Calculated properties

Compound; Case; Functional; Remark; ²H quadrupolar coupling constant (C_Q) [MHz]; Quadrupolar asymmetry
amorphous phase of InGaZnO4 (270 K/ps quench); "H atom (neighbours Ga at 1.80 Å (which has 4 O), Zn at 1.80 Å (4 O), Zn at 1.97 Å (4 O); nearest O at 2.39 and 2.40 Å) at interstitial H (charge -1; as H on metal; nearest metals Ga at 1.8 Å, Zn at 1.8 Å, Zn at 2.0 Å, Ga at 2.7 Å and In at 3.5 Å)"; LAK on r²SCAN geometries; "such values missed their lab check, which had only other elements; a learned potential made the glass; usually not the lowest form at this charge"; 0.048; 0.58